compound	symmetry	system	method	remark	result
RbFeGaF₆	P312	neutral F monovacancy (V_F), 27-atom host supercell	PBEsol	-	total spin moment per cell 13 μ_B; largest single-site spin moment (m_max) 3.663 μ_B
CrAlF₆	P3̄1c	neutral F monovacancy (V_F), 48-atom host supercell	r²SCAN+rVV10	-	total spin moment per cell 19 μ_B; largest single-site spin moment (m_max) 3.170 μ_B
In₄Al₃PAs₆	R3m	Hg-for-In substitution (Hg_In) (site 1 of 4), 1 of 12 replaced	LDA	doubtful	total spin moment per cell 0.052 μ_B; largest single-site spin moment (m_max) 0.006 μ_B
TiO₂-II	Pbcn	Co-for-Ti substitution (Co_Ti), 1 of 8 replaced	r²SCAN+rVV10	-	total spin moment per cell 5 μ_B; largest single-site spin moment (m_max) 3.158 μ_B
HfTi2SiO8	P2	neutral O vacancy (next to 1 Si and 2 Ti), 24-atom cell	r2SCAN	-	total spin moment per cell 2 μ_B; largest single-site spin moment (m_max) 0.722 μ_B
GaAlPSb	P4̄m2	neutral P on the Ga site (P_Ga), 32-atom host supercell	r2SCAN	-	total spin moment per cell 0.000 μ_B; largest single-site spin moment (m_max) 0.000 μ_B
RbKBrI	P4/mmm	neutral Br monovacancy (V_Br), 32-atom host supercell	AM05	doubtful: the moment doesn't fit the electron count, so bands are partly filled on this k-mesh	total spin moment per cell 0.750 μ_B; largest single-site spin moment (m_max) 0.098 μ_B
GeS₂	I4̄2d	Be-for-Ge substitution (Be_Ge), 1 of 10 replaced	PBEsol	-	total spin moment per cell 2 μ_B; largest single-site spin moment (m_max) 0.196 μ_B
CdHg₃Se₃Te	R3m	neutral Te on the Cd site (Te_Cd), 32-atom host supercell	r²SCAN+D3(BJ)	doubtful	total spin moment per cell 0.250 μ_B; largest single-site spin moment (m_max) 0.069 μ_B
Mg₂TiO₄	Pbam	neutral Ti monovacancy (V_Ti), 28-atom host supercell	r²SCAN+D3(BJ)	-	total spin moment per cell 4 μ_B; largest single-site spin moment (m_max) 0.728 μ_B
In₈PAs₃Sb₄	Pmm2	Mg-for-In substitution (Mg_In) (site 8 of 8), 1 of 16 replaced	GAM	doubtful	total spin moment per cell 0.116 μ_B; largest single-site spin moment (m_max) 0.017 μ_B
BNbO4	F-43m	N substituting for O, 1 in 16	PBEsol	-	total spin moment per cell 1 μ_B; largest single-site spin moment (m_max) 0.429 μ_B
3C-SiC	F4̄3m	vanadium-for-Si substitution, 1 of 27 replaced	r²SCAN+rVV10	-	total spin moment per cell 1 μ_B; largest single-site spin moment (m_max) 0.823 μ_B
FrCrSe₂	R3m	As-for-Se substitution (As_Se) (site 1 of 2), 1 of 14 replaced	PBEsol+SOC	doubtful: the moment doesn't fit the electron count, so bands are partly filled on this k-mesh	total spin moment per cell 20.16 μ_B; largest single-site spin moment (m_max) 3.060 μ_B; maximum absolute local orbital moment 0.005 μ_B
CaIn2O4	Cmcm	P substituting for O (next to 2 Ca and 3 In), 1 in 16	r2SCAN	-	total spin moment per cell 1 μ_B; largest single-site spin moment (m_max) 0.404 μ_B
KP₂BiS₆	P2₁	Br-for-S substitution (Br_S) (site 2 of 6), 1 of 24 replaced	MS-PBEl	-	total spin moment per cell 0.999 μ_B; largest single-site spin moment (m_max) 0.224 μ_B
Ga3Al4N7	R-3m	Zn substituting for Al (site 2 of 2), 6.25% Zn	r2SCAN	-	total spin moment per cell 1 μ_B; largest single-site spin moment (m_max) 0.157 μ_B
rock-salt BaO	Fm-3m	As substituting for O, 1 in 16	BLYP	-	total spin moment per cell 1 μ_B; largest single-site spin moment (m_max) 0.628 μ_B
MoOCl₄	I4	F-for-O substitution (F_O), 1 of 4 replaced	DD-r²SCANH	-	total spin moment per cell 1 μ_B; largest single-site spin moment (m_max) 0.447 μ_B
BeLa₃AlS₇	P6₃	Ge-for-Al substitution (Ge_Al), 1 of 4 replaced	r2SCAN	-	total spin moment per cell 1 μ_B; largest single-site spin moment (m_max) 0.221 μ_B
Sr₂CoZnO₂Se₂	Cm	neutral Se monovacancy (V_Se) (next to 3 Co), 32-atom host supercell	r²SCAN0	-	total spin moment per cell 0.000 μ_B; largest single-site spin moment (m_max) 2.475 μ_B
scrutinyite-type SnO₂	-	Lu-for-Sn substitution (Lu_Sn), Lu doping level: 25%	mBJ	-	total spin moment per cell 1 μ_B; largest single-site spin moment (m_max) 0.444 μ_B
K₂FeO₆I	Fm3̄m	neutral O monovacancy (V_O), 40-atom host supercell	LDA	not the ground state; doubtful: the moment doesn't fit the electron count, so bands are partly filled on this k-mesh	total spin moment per cell 19.82 μ_B; largest single-site spin moment (m_max) 3.994 μ_B
ScInS₃	Cc	P-for-S substitution (P_S) (next to 2 In and 1 Sc), 1 of 18 replaced	r²SCAN+D3(BJ)	-	total spin moment per cell 1 μ_B; largest single-site spin moment (m_max) 0.467 μ_B
anti-ReO3 Cu₃N	-	Mn-for-Cu substitution (Mn_Cu), 1 of 24 replaced	r²SCAN+rVV10	doubtful: the moment doesn't fit the electron count, so bands are partly filled on this k-mesh	total spin moment per cell 4.653 μ_B; largest single-site spin moment (m_max) 3.586 μ_B
cubic perovskite SrTiO₃	-	Ir-for-Ti substitution (Ir_Ti), 1 of 8 replaced	PBEsol+SOC	doubtful	total spin moment per cell 0.227 μ_B; largest single-site spin moment (m_max) 0.132 μ_B; maximum absolute local orbital moment 0.215 μ_B
RbEuAsS₃	P2₁/c	neutral Eu monovacancy (V_Eu), 24-atom host supercell	r2SCAN	-	total spin moment per cell 19 μ_B; largest single-site spin moment (m_max) 6.565 μ_B
SrNi₂V₂O₈	R3̄	S-for-O substitution (S_O) (4-fold site), 1 of 32 replaced	WC	-	total spin moment per cell 0.000 μ_B; largest single-site spin moment (m_max) 1.418 μ_B
kyanite (Al₂SiO₅)	P1̄	Hg-for-Al substitution (Hg_Al) (site 2 of 4), 1 of 8 replaced	r2SCAN	-	total spin moment per cell 1 μ_B; largest single-site spin moment (m_max) 0.293 μ_B
RaCd₂As₂	P3̄m1	Si-for-As substitution (Si_As), Si doping level: 16.7%	sX-LDA	doubtful	total spin moment per cell 0.250 μ_B; largest single-site spin moment (m_max) 0.046 μ_B
La₃AgSnSe₇	P6₃	As-for-Se substitution (As_Se) (site 2 of 3), 1 of 14 replaced	MGGAC	doubtful	total spin moment per cell 0.326 μ_B; largest single-site spin moment (m_max) 0.118 μ_B
Sr2ScSbO6	I4/m	neutral Sb-on-Sr antisite, 30-atom cell	r²SCAN+D3(BJ)	-	total spin moment per cell 1 μ_B; largest single-site spin moment (m_max) 0.234 μ_B